Simulation summary

[MACE-MPA-0 (machine-learned potential)] Mo3Nb2Ti (Cmm2, no. 35), (100) biaxial strain, ε = +3.6%: atomic volume = 17.5 Å^3/atom
[r²SCAN] InAlSe2 (C2/c): transverse wave speed cT in a polycrystalline solid = 1.584 km/s, Debye temperature ΘD from the average sound velocity = 173.9 K
[optPBE-vdW] BaGe2IrPt (I-4m2, no. 119): atomic volume = 22.4 Å^3/atom
[HSE06] CaCl2I2Rb2 (I4/mmm, no. 139), +2% biaxial (001) strain at constant perpendicular cell length: computed lowest direct band-gap energy E_dir = 5.079 eV
[evGW0@PBEsol] In2N4SiZn (I-42m, no. 121): computed lowest direct band-gap energy E_dir = 2.179 eV
[PET-MAD-S 1.6 (machine-learned potential)] Li3S4Sb (I-42m, no. 121): atomic volume = 21.8 Å^3/atom
[LDA] CsO3RbSn2 (R-3m, no. 166), -2.4% biaxial (10-10) strain at constant perpendicular cell length: computed band-gap energy = 0.63 eV
[PBEsol] Cd2GeSe4 (I-42m): Voigt–Reuss–Hill shear modulus = 13.19 GPa, E_Hill = 34.32 GPa, c11 = 42.51 GPa, c12 = 16.92 GPa, c13 = 25.67 GPa
[HSEsol] Se3TeZr2 (P3m1, no. 156): average DOS within approximately ±0.2 eV of the Fermi level = 0.101 states/eV per atom
[PBEsol] RuSi (Pnma, no. 62): e-ph coupling constant = 0.374, electron mean free path at 300 K = 4.206 nm
[r2SCAN+rVV10] Fe2Ga2S5 (P-3m1, no. 164), uniaxial [11-20] strain of -1.2% (remark: not the ground state; without LO-TO splitting): ω_max(Γ) = 440 cm-1
[PBEsol] HfNi2P2 (I4/mmm): c33 = 265.5 GPa, c44 = 21.63 GPa, isotropic Poisson ratio (VRH) = 0.392, longitudinal sound velocity vl (polycrystalline) = 5.250 km/s, transverse wave speed cT in a polycrystalline solid = 2.210 km/s, Debye temperature ΘD from the average sound velocity = 320.1 K
[PBEsol] P2Sb2Ti3Zr (P3m1, no. 156): atomic volume = 18.2 Å^3/atom
[EAM (force field)] Co4NiTi3 (Im-3m, no. 229) (remark: without LO-TO splitting): ω_max(Γ) = 347 cm-1
[Stillinger-Weber (force field)] HgSe4Zn3 (P3m1, no. 156): c44 = 20.71 GPa, isotropic Poisson ratio (VRH) = 0.320, longitudinal sound velocity vl (polycrystalline) = 3.932 km/s, transverse wave speed cT in a polycrystalline solid = 2.023 km/s, Debye temperature ΘD from the average sound velocity = 233.8 K
[r²SCAN] FeO6Sr2Y (Fm-3m, no. 225) (remark: not the ground state; doubtful): harmonic mean of the directional hole effective masses = 1.361 m_e
[PBEsol] Cl6RaSn (R-3, no. 148): bulk modulus B0 = 22 GPa
[r²SCAN] La2Cu2I (P-6m2), on the lattice of La2Ni2I (remark: doubtful: two programs disagree under PBEsol): c-axis Drude plasma frequency = 1.212 eV, product of resistivity and electron mean free path along the c direction = 79.64 10⁻¹⁶ Ω m²
[LAK] zinc-blende GaSb: atomic volume = 30.6 Å^3/atom
[PBEsol] Ga8NP7 (P-4m2, no. 115) (remark: without LO-TO splitting): ω_max(Γ) = 498 cm-1
[MACE-MPA-0 (machine-learned potential)] Bi2CaO6Sn (R3, no. 146): atomic volume = 15.3 Å^3/atom
[r2SCANh] CuGaO2 (C2/m, no. 12): computed band-gap energy = 2.12 eV; vs observed: CuGaO2 (phase not stated): optical gap = 3.6 eV (direct absorption edge, at F and L points)
[SG4] Cs2O8IBr (I-4m2) (remark: doubtful): harmonic mean of the directional hole effective masses = 5.732 m_e
[PET-OMat-S (machine-learned potential)] Ir2CuNi (I-4m2): atomic volume = 13.0 Å^3/atom